According to DD-PBE0 on HSE06 geometries, a substitutional Ge impurity neighboring a substitutional N impurity (Ge$_{\mathrm{C}}$–N$_{\mathrm{C}}$) in cubic diamond (C) (charge 0, spin 1/2, about Cs symmetry, nucleus: C with 4 C at 1.54 to 1.55 Å, 2.52 Å from the atom with the most spin, mean of 2 alike) has an isotropic ¹³C hyperfine coupling constant of 11.9 MHz, an axial component b of the carbon-13 hyperfine tensor (A∥ = a + 2b) of 1.20 MHz and a Voronoi atomic spin population ρ of 0.009 electrons. At the PBEsol on HSE06 geometries level, Si on the C site neighboring Si on the C site (Si$_{\mathrm{C}}$–Si$_{\mathrm{C}}$) in 4H-CSi (4H polytype, charge +1, spin 1/2, on the hexagonal site of C and the hexagonal site of C, about Cs symmetry, nucleus: C with 4 Si at 1.81 to 1.92 Å, 3.21 Å from the atom with the most spin) shows an isotropic ¹³C hyperfine coupling constant of 0.19 MHz, an axial component b of the carbon-13 hyperfine tensor (A∥ = a + 2b) of 2.72 MHz and a Voronoi atomic spin population ρ of 0.023 electrons.